First-principles data

boron nitride (BN) [#216], complex formed by an interstitial hydrogen atom and silicon replacing boron (H_i–Si_B), defect charge 0, point group C3v by PBEsol at r2SCAN's lattice => bond length Si-H (at the defect) 1.436 Å